DFT results

Formula, System, Functional, Remark, log10 of the barrier-crossing rate in s⁻¹ per vacant site from the gas phase at 100 °C and 1 Torr, log10 of the barrier-crossing rate in s⁻¹ per vacant site from the gas phase at 200 °C and 1 Torr, log10 of the barrier-crossing rate in s⁻¹ per vacant site from the gas phase at 300 °C and 1 Torr, log10 of the barrier-crossing rate in s⁻¹ per vacant site from the gas phase at 400 °C and 1 Torr
β-Si3N4(0001) with 6.0 NH2 and 6.0 NH per nm², "reaction N-Zr(C5H5)(NH2)2* + NH3 → N-Zr(NH2)3* + CpH (co-reactant's ligand exchange; following N-H* + ZrCp(NMe2)3 → N-Zr(C5H5)(NMe2)2* + HNMe2 and then N-Zr(C5H5)(NMe2)2* + NH3 → N-Zr(C5H5)(NH2)(NMe2)* + HNMe2 and then N-Zr(C5H5)(NH2)(NMe2)* + NH3 → N-Zr(C5H5)(NH2)2* + HNMe2; the grafted Zr is bonded to one NH of the surface), 1.50 nm² cell", transition-state theory on RPBE//r2SCAN+rVV10, r2SCAN+rVV10 missed its lab check on barriers; a higher saddle may lie on the way, -17.6, -13.3, -10.4, -8.4